DFT results

Compound & System & Theory & Remark & Result \\
\hline
reaction Ru(CH2CHCHCH2)(PhEt)* → Ru(cyclo[C(CHCH3)CHCHCHCHCH])(CH2CHCHCH2)* + H* on Ru(10-11) & PhEt: ethylbenzene & optB88-vdW//rev-vdW-DF2 & the same calculation in rev-vdW-DF2 missed its lab check; an adsorbate's ring lies on the surface, and has nearly left its metal & reaction barrier measured from the adsorbed reactant 0.69 eV \\
decomposition of SiBr2Cl2* into SiBrCl2* and Br* over the Mo/Si-terminated (110) facet of MoSi2 in its tetragonal phase & - & rev-vdW-DF2 & this method missed its lab check; the saddle has no imaginary mode on a rigid slab; the barrier may be too low, as DFT didn't follow the whole path & reaction barrier measured from the adsorbed reactant 0.28 eV; E_a,app (from the gas-phase reactant) -1.99 eV \\
the reaction Ru(Me-amd)2(CO)2* → Ru(Me-amd)2(CO)* + CO* on Ru/Si-terminated CsCl-type RuSi(110) & Me-amd: N,N'-dimethylacetamidinate & r2SCAN+rVV10//rev-vdW-DF2 & the same calculation in rev-vdW-DF2 missed its lab check; the barrier may be too low, as DFT didn't follow the whole path & reaction barrier measured from the adsorbed reactant 0.01 eV; E_a,app (from the gas-phase reactant) -1.51 eV \\
cyclo[CCCHCHCH](ads) → CCHCHCHC(ads) on Ir(100) & - & rev-vdW-DF2 & this method missed its lab check & reaction barrier measured from the adsorbed reactant 0.94 eV \\
elementary reaction SiHCl3* → SiHCl2* + Cl* on Si-terminated WSi2(112) (tetragonal phase) at a preadsorbed Si coverage of 14.5 nm⁻² & surface cell area 1.24 nm² & optB88-vdW//rev-vdW-DF2 & the same calculation in rev-vdW-DF2 missed its lab check on clean surfaces' barriers; an adsorbed state may be short-lived; the search may have missed a lower arrangement of the layer; the saddle is mainly another motion than the bond's breaking & reaction barrier measured from the adsorbed reactant 0.36 eV \\
the reaction CoH(PF3)4* → CoH(PF3)3* + PF3* on Co/Si-terminated CoSi(100) precovered with 10.2 H per nm² & 1.56 nm² cell & RPBE//rev-vdW-DF2 & only an estimate, as no saddle converged; the reactant is unbound in this method, so this means little & reaction barrier measured from the adsorbed reactant 3.42 eV \\
reaction Al(N(CH3)2)2(Me-amd)* → Al(N(CH3)2)(Me-amd)* + N(CH3)2* on Al-terminated Ni2Al3(10-11) & Me-amd: N,N'-dimethylacetamidinate & RPBE//rev-vdW-DF2 & the barrier may be far too high, as the path may not begin at the reactant's lowest pose & reaction barrier measured from the adsorbed reactant 0.32 eV; E_a,app (from the gas-phase reactant) -0.45 eV \\
surface reaction MoO2F2_ads → MoOF2_ads + O_ads on Mo(110) with 10.7 × 10¹⁴ cm⁻² of preadsorbed F & surface cell area 1.12 nm² & r2SCAN+rVV10//rev-vdW-DF2 & the same calculation in rev-vdW-DF2 missed its lab check on clean surfaces' barriers; the layer rearranges into a higher form than its reference, and a lower one may exist; the layer has a lower arrangement that the search missed; only an estimate, as no saddle converged & reaction barrier measured from the adsorbed reactant 0.24 eV \\
reaction Al(C2H5)(acac)* → Al(C2H5)* + acac* on Al/Cu-terminated θ-CuAl2(101) & acac: acetylacetonate & optB88-vdW//rev-vdW-DF2 & the same calculation in rev-vdW-DF2 missed its lab check & reaction barrier measured from the adsorbed reactant 1.41 eV \\
reaction Ni(Me-amd)2* → Ni(CH3NC(CH3)NCH2)(Me-amd)* + H* on Ni/Si-terminated NiSi(010) (axes b < a < c) & Me-amd: N,N'-dimethylacetamidinate & rev-vdW-DF2 & this method missed its lab check; the surface itself rearranges; the barrier may be too low, as DFT didn't follow the whole path & reaction barrier measured from the adsorbed reactant 1.05 eV; E_a,app (from the gas-phase reactant) -3.92 eV \\
reaction Si3H8* → SiH3SiH2SiH2* + H* on Si-terminated IrSi(011) (axes b < a < c) precovered with 4.4 PF3 per nm² & surface cell area 1.57 nm² & r2SCAN+rVV10//rev-vdW-DF2 & the same calculation in rev-vdW-DF2 missed its lab check on clean surfaces' barriers & reaction barrier measured from the adsorbed reactant 0.76 eV; E_a of the reverse step, with the products adsorbed apart as the reference 1.95 eV; E_a,app (from the gas-phase reactant) 0.34 eV \\
the reaction RuF5* → RuF4* + F* on Al-terminated RuAl(100) precovered with 22.3 Ru per nm² & 1.07 nm² cell & RPBE//rev-vdW-DF2 & the layer rearranges into a lower form than its reference; an adsorbed state may be short-lived; it may split as it lands; the layer has a lower arrangement that the search missed; counts from the reactant's rearranged layer; the layer is metastable; further bonds break past the saddle & reaction barrier measured from the adsorbed reactant 1.33 eV \\
Ti(C6H6)2* splitting into Ti(C6H6)* and C6H6* on the (111) facet of C54-TiSi2, Si-terminated, with 5.5 I per nm² preadsorbed & surface cell area 1.82 nm² & RPBE//rev-vdW-DF2 & DFT didn't follow the whole path; the reactant is unbound in this method, so this means little & reaction barrier measured from the adsorbed reactant 0.17 eV \\
reaction Cu(P(CH3)3)(Cp)* → Cu(Cp)* + P(CH3)3* on Al/Cu-terminated η2-CuAl(001) (axes b < c < a) & - & RPBE//rev-vdW-DF2 & - & reaction barrier measured from the adsorbed reactant 0.21 eV; E_a,app (from the gas-phase reactant) -0.16 eV \\
MoI4* dissociation into MoI3* and I* on Si-terminated Mo3Si(110) with 14.8 preadsorbed H atoms per nm² & surface cell area 1.35 nm² & rev-vdW-DF2 & this method missed its lab check on clean surfaces' barriers; the layer rearranges into a higher form than its reference, and a lower one may exist; an adsorbed state may be short-lived & reaction barrier measured from the adsorbed reactant 0.62 eV \\
Ni(CH2CHCH2)2* → Ni(CH2CHCH2)(CH2CHCH)* + H* on the Ni-terminated (100) surface of δ-Ni2Si (b < a < c setting) with 6.7 CH3/nm² preadsorbed & surface cell area 1.05 nm² & optB88-vdW//rev-vdW-DF2 & the same calculation in rev-vdW-DF2 missed its lab check on clean surfaces' barriers; the surface itself rearranges; the layer rearranges into a higher form than its reference, and a lower one may exist; getting through the layer probably has a higher barrier & reaction barrier measured from the adsorbed reactant 0.86 eV; E_a,app (from the gas-phase reactant) 0.20 eV \\
surface reaction (CH3)3CNH2_ads → (CH3)3CNH_ads + H_ads on HfN(100), Hf/N termination & - & optB88-vdW//rev-vdW-DF2 & the same calculation in rev-vdW-DF2 missed its lab check; the barrier may be too low, as DFT didn't follow the whole path & reaction barrier measured from the adsorbed reactant 1.03 eV; E_a,app (from the gas-phase reactant) -0.37 eV \\
reaction Rh(acac)(cod)* → Rh(cyclo[CH2CH2CHCHCH2CHCHCH])(acac)* + H* on Rh(111) precovered with 23.5 B per nm² & 1.57 nm² cell, acac: acetylacetonate, cod: 1,5-cyclooctadiene & optB88-vdW//rev-vdW-DF2 & the same calculation in rev-vdW-DF2 missed its lab check on clean surfaces' barriers; the surface itself rearranges; an adsorbed state may be short-lived; the layer has a lower arrangement that the search missed; the search may have missed a lower arrangement of the layer & reaction barrier measured from the adsorbed reactant 1.84 eV \\
decomposition of adsorbed Al(N(CH3)2)3 to Al(N(CH3)2)2* + N(CH3)2* on the Al-terminated NiAl(100) slab & - & r2SCAN+rVV10//rev-vdW-DF2 & the same calculation in rev-vdW-DF2 missed its lab check & reaction barrier measured from the adsorbed reactant 0.74 eV; E_a,app (from the gas-phase reactant) -2.89 eV \\
reaction CH3F* → CH3* + F* on Al-terminated D023-ZrAl3(110) & - & optB88-vdW//rev-vdW-DF2 & the same calculation in rev-vdW-DF2 missed its lab check & reaction barrier measured from the adsorbed reactant 0.42 eV; E_a,app (from the gas-phase reactant) 0.09 eV \\
SiH2Cl2(ads) → SiH2Cl(ads) + Cl(ads) on Si-terminated PtSi(011), axes b < a < c, at an Pt precoverage of 17.7 nm⁻² & surface cell area 1.58 nm² & rev-vdW-DF2 & this method missed its lab check on clean surfaces' barriers; an adsorbed state may be short-lived; it may split as it lands; the path may rise further; only an estimate, as no saddle converged; further bonds break past the saddle & reaction barrier measured from the adsorbed reactant 0.10 eV \\
dissociation of HfBr4* into HfBr3* and Br* on the Si-terminated HfSi(210) surface (lattice parameters b < c < a) & - & RPBE//rev-vdW-DF2 & - & reaction barrier measured from the adsorbed reactant 0.53 eV; E_a,app (from the gas-phase reactant) -0.59 eV \\
Co(CO)3(NO)* → Co(CO)2(NO)* + CO* on H-precovered (4.4 nm⁻²) Al/Co-terminated CoAl(110) & surface cell area 0.91 nm² & rev-vdW-DF2 & this method missed its lab check on clean surfaces' barriers & reaction barrier measured from the adsorbed reactant 0.19 eV; E_a,app (from the gas-phase reactant) -2.64 eV; transition-state destabilization relative to the clean surface, both energies referenced to the gas (positive = less stable) 0.06 eV \\
surface reaction SiF3N(CH3)2_ads → SiF2N(CH3)2_ads + F_ads on CoSi2(110), Co/Si termination & - & optB88-vdW//rev-vdW-DF2 & the same calculation in rev-vdW-DF2 missed its lab check; the saddle is mainly another motion than the bond's breaking & reaction barrier measured from the adsorbed reactant 0.63 eV; E_a,app (from the gas-phase reactant) -0.06 eV \\